Calculations on ZnCu₂Zr (Fm3̄m) with r2SCAN yield a wavelength (dip in reflectance) of 540 nm and a reflectance (dip in reflectance) of 36 %.
With r2SCAN, we obtain for Ru₂Mg₂BaO₇ (I4/mmm) a states at the Fermi level per eV per atom of its element (Ba 5d) of 0.011, a states at the Fermi level per eV per atom of its element (Ru 4d) of 0.61 and a states at the Fermi level per eV per atom of its element (O 2p) of 0.077.
With r²SCAN+U, we obtain for silver manganese phosphate (AgMnPO₄) (P1̄) a bulk modulus of 87 GPa.
With r2SCAN, we obtain for LaAuC₂O₆ (C2/c) a mean Bader basin volume (La) of 18.9 Å³, a mean Bader basin volume (Au) of 28.5 Å³, a mean Bader basin volume (C) of 3.0 Å³ and a mean Bader basin volume (O) of 15.2 Å³.
With r2SCAN, we obtain for ZnCu₂Ba (R3̄m) a shear modulus of 18.8 GPa, a Young's modulus of 50.3 GPa, a Poisson ratio of 0.34, a density of 6.14 g/cm³, a hydrostatic bulk modulus of 50.7 GPa and a universal anisotropy index of 2.8.
With r²SCAN+rVV10, we obtain for C10H9F2N3O (P-1) a hole mass (at 7° from b) of 12 m_e and a hole mass (at 11° from a) of 16 m_e.
Calculations on PdY₂Ge₆ (Amm2) with r2SCAN yield an electrons per atom (filled shells, Ge 4p) of 2.7 and a band centre from the Fermi level (filled shells, Ge 4p) of -3.37 eV.
Calculations on Be₂₆ULa (F432) with r2SCAN yield a calculated band gap of 0.00 eV.
Calculations on CoTi₆Te₂ (P6̄2m) with r2SCAN yield a volume of 17.2 Å³ per atom.
Calculations on niobium dioxide chloride (NbO₂Cl) (Pnma) with r²SCAN+rVV10 shifted to the HSE06 gap yield a refractive index at long wavelengths of 2.22, an electronic permittivity of 4.95, a refractive index at 589 nm of 2.31, a birefringence at long wavelengths of 0.172, a birefringence at 589 nm of 0.203 and a Abbe number of 18.
With r²SCAN+rVV10 shifted to the HSE06 gap, we obtain for Y2Ag2Te3Se (Cm) a calculated onset above band gap of 0.59 eV, an onset of direct absorption at 10 per μm of 2.50 eV, a direct absorption at 589 nm of 2.5 per μm and an efficiency of an ideal solar cell 0.5 μm thick by direct absorption of 17.6 %.
With r²SCAN+rVV10, we obtain for MgSrBaAs₂ (Cmc2₁) a shear modulus of 23.3 GPa, a Young's modulus of 58.4 GPa, a Poisson ratio of 0.25, a density of 4.38 g/cm³, a hydrostatic bulk modulus of 38.6 GPa and a universal anisotropy index of 0.56.